When the recoil ejection of F from the surface of 2×1 reconstructed (100) face of silicon with one OH and one hydrogen per dimer in a same-side arrangement along the row, after 1.7 OH groups per square nanometer are swapped for fluorine (kick along the outward normal to the F atom, which has 1 F-Si bond to the surface and lies 0.66 Å below the highest atom, 1.18 nm² cell at 0 K) is calculated with r2SCAN meta-GGA (remark: on a coarse k-mesh that may miss the band edges), the calculated pre-recoil slab bandgap is 1.57 eV.